vdW-DF-cx gives CsNa2BiSe4 in I-42m (remark: doubtful) a directionally averaged hole effective mass (harmonic mean) of 0.677 m_e. r2SCAN+D3(BJ) gives AuGaSe2 in Ibam (remark: doubtful) a directionally averaged hole effective mass (harmonic mean) of 0.288 m_e.